With r²SCAN, we obtain for an O atom (bonded to 1 In and 2 Zn; 3.04 Å from the defect) at interstitial H (charge -1; as a hydroxyl; nearest metals Zn at 2.4 Å, In at 2.6 Å, In at 2.6 Å, In at 2.9 Å and Zn at 3.2 Å) in amorphous InGaZnO4 of low density (4.75 g/cm³) (remark: not checked against measurements; a learned potential made the glass; it may ionize in a larger cell; metals trap two of the electrons, and in HSE06 such forms are almost never as stable as charge +1; without the cell's charged background, about 0.2 eV higher per unit of positive charge; with the core hole its sign may differ) an initial-state O 1s binding-energy shift (relative to its element's mean in the defect-free film) of -0.98 eV and an initial-state O 1s binding-energy shift (relative to the same atom without the defect) of -0.39 eV.